Simulation summary

We ran r2SCAN-D4//ωB97X-D3(BJ) on gaseous RuF6 (name: ruthenium hexafluoride) (remark: not checked against measurements; a ground state's spin is unsure; the ion may have a lower form) and found that its adiabatic ionisation energy is 13.89 eV. We ran ωB97M-V//ωB97X-D3(BJ) on gaseous CH3C(O)OCH2 (remark: not checked against measurements; a structure keeps a stray imaginary mode) and found that its adiabatic ionisation energy is 7.15 eV. When gaseous Pd(OH)2 (name: dihydroxopalladium) is calculated with ωB97M-V//ωB97X-D3(BJ) (remark: not checked against measurements), the adiabatic ionisation energy is 9.68 eV, the vertical first electron affinity is 2.24 eV, the EA (adiabatic) is 2.46 eV and the E(neutral) − E(anion) at the anion's equilibrium geometry is 2.61 eV. We ran CCSD(T)//ωB97X-D3(BJ) on gaseous ZnCl(OiPr) (name: chloro(isopropoxo)zinc) (remark: not checked against measurements; the ion is at best metastable) and found that its adiabatic ionisation energy is 9.55 eV. When gaseous CuCp(N2) (name: (cyclopentadienyl)(dinitrogen)copper) is calculated with ωB97M-V//ωB97X-D3(BJ) (remark: not checked against measurements; a structure keeps a stray imaginary mode), the adiabatic ionisation energy is 7.52 eV. When gaseous NiH(acac) (name: (acetylacetonato)hydridonickel) is calculated with ωB97M-V//ωB97X-D3(BJ) (remark: not checked against measurements), the adiabatic ionisation energy is 8.37 eV, the vertical first electron affinity is 0.72 eV, the EA (adiabatic) is 1.25 eV and the E(neutral) − E(anion) at the anion's equilibrium geometry is 1.48 eV. We ran r2SCAN-D4//ωB97X-D3(BJ) on gaseous Mn(CO)2 (name: dicarbonylmanganese) and found that its adiabatic ionisation energy is 7.21 eV. We ran r2SCAN-D4//ωB97X-D3(BJ) on gaseous As(CF3)3 (name: tris(trifluoromethyl)arsine) and found that its adiabatic ionisation energy is 10.18 eV. When gaseous C2F6 (name: hexafluoroethane) is calculated with ωB97M-V//ωB97X-D3(BJ), the adiabatic ionisation energy is 12.35 eV. When gaseous MnCp2 (name: bis(cyclopentadienyl)manganese) is calculated with ωB97M-V//ωB97X-D3(BJ) (remark: far from the other functionals; a ground state's spin is unsure), the adiabatic ionisation energy is 6.28 eV. When gaseous Ru(EtCp) (name: (ethylcyclopentadienyl)ruthenium) is calculated with ωB97M-V//ωB97X-D3(BJ) (remark: not checked against measurements), the adiabatic ionisation energy is 5.52 eV and the vertical first electron affinity is 0.33 eV. When gaseous CH3OCH2CH(CH3)OCO is calculated with ωB97M-V//ωB97X-D3(BJ) (remark: not checked against measurements), the adiabatic ionisation potential (AIP) for forming the cation as weakly bound fragments is 5.85 eV. We ran ωB97M-V//ωB97X-D3(BJ) on gaseous SeH(OtBu) (name: (tert-butoxo)hydridoselenium) (remark: not checked against measurements; the ion is at best metastable) and found that its adiabatic ionisation energy is 8.25 eV. We ran r2SCAN-D4//ωB97X-D3(BJ) on gaseous CH2Cl (name: chloromethyl radical) and found that its adiabatic ionisation energy is 8.94 eV. When gaseous SiF3 (name: silicon trifluoride) is calculated with PBE0-D3(BJ)//ωB97X-D3(BJ), the adiabatic ionisation energy is 9.24 eV. We ran r2SCAN-D4//ωB97X-D3(BJ) on gaseous CoH2Cl (name: chlorodihydridocobalt) (remark: not checked against measurements; a ground state's spin is unsure; a species has a lower, rearranged form) and found that its adiabatic IE with rearrangement upon ionization is 7.25 eV, its vertical first electron affinity is 1.77 eV and its EA (adiabatic) is 3.08 eV. We ran B2GP-PLYP-D3(BJ)//ωB97X-D3(BJ) on gaseous GaHCl2 (name: dichlorohydridogallium) (remark: not checked against measurements) and found that its adiabatic ionisation energy is 10.91 eV, its vertical first electron affinity is 0.07 eV, its EA (adiabatic) is 1.24 eV and its E(neutral) − E(anion) at the anion's equilibrium geometry is 2.45 eV. When gaseous SiBr3 (name: tribromosilyl radical) is calculated with CCSD(T)//ωB97X-D3(BJ), the adiabatic ionisation energy is 7.58 eV. When gaseous Al(iBu) (name: isobutylaluminium) is calculated with r2SCAN-D4//ωB97X-D3(BJ), the adiabatic ionisation energy is 6.95 eV. We ran B2GP-PLYP-D3(BJ)//ωB97X-D3(BJ) on gaseous ReOF2 (name: difluorooxorhenium) (remark: not checked against measurements; a ground state's spin is unsure) and found that its adiabatic ionisation energy is 9.72 eV and its EA (adiabatic) is 1.54 eV. We ran ωB97M-V//ωB97X-D3(BJ) on gaseous Mo(C2H4)(CO)4 (name: tetracarbonyl(ethylene)molybdenum) (remark: not checked against measurements; far from the other functionals) and found that its adiabatic ionisation energy is 7.42 eV. We ran r2SCAN-D4//ωB97X-D3(BJ) on gaseous SiOI2 (name: diiodooxosilicon) and found that its adiabatic ionisation energy is 9.63 eV. We ran ωB97M-V//ωB97X-D3(BJ) on gaseous GeCl3(OtBu) (name: (tert-butoxy)trichlorogermane) (remark: not checked against measurements; the ion is at best metastable) and found that its adiabatic ionisation energy is 9.67 eV. We ran r2SCAN-D4//ωB97X-D3(BJ) on gaseous SiF3I (name: trifluoroiodosilane) and found that its adiabatic ionisation energy is 10.29 eV. When gaseous CF3COF (name: trifluoroacetyl fluoride) is calculated with r2SCAN-D4//ωB97X-D3(BJ), the adiabatic ionisation energy is 11.82 eV. When gaseous InH(NHMe) (name: hydrido(methylamido)indium) is calculated with ωB97M-V//ωB97X-D3(BJ) (remark: not checked against measurements), the adiabatic ionisation energy is 6.51 eV. We ran ωB97M-V//ωB97X-D3(BJ) on gaseous MoF4(NHMe) (name: tetrafluoro(methylamido)molybdenum) (remark: not checked against measurements) and found that its adiabatic ionisation energy is 9.24 eV. When gaseous PHF2 (name: difluorophosphine) is calculated with CCSD(T)//ωB97X-D3(BJ) (remark: not checked against measurements), the adiabatic ionisation energy is 10.34 eV. We ran B2GP-PLYP-D3(BJ)//ωB97X-D3(BJ) on gaseous Co(SiCl3) (name: (trichlorosilyl)cobalt) (remark: not checked against measurements; a ground state's spin is unsure) and found that its adiabatic IE with rearrangement upon ionization is 8.35 eV, its EA (adiabatic) is 1.56 eV and its E(neutral) − E(anion) at the anion's equilibrium geometry is 1.79 eV. When gaseous NiI(NH2) (name: amidoiodonickel) is calculated with r2SCAN-D4//ωB97X-D3(BJ) (remark: not checked against measurements; a ground state's spin is unsure), the adiabatic IE with rearrangement upon ionization is 9.62 eV. When gaseous LaCl2Br (name: bromodichlorolanthanum) is calculated with B2GP-PLYP-D3(BJ)//ωB97X-D3(BJ) (remark: not checked against measurements), the adiabatic ionisation energy is 9.75 eV, the vertical first electron affinity is 1.43 eV, the EA (adiabatic) is 1.51 eV and the E(neutral) − E(anion) at the anion's equilibrium geometry is 1.63 eV. We ran ωB97M-V//ωB97X-D3(BJ) on gaseous AsH(NEtMe) (name: (ethylmethylamido)hydridoarsenic) (remark: not checked against measurements) and found that its adiabatic ionisation energy is 6.66 eV.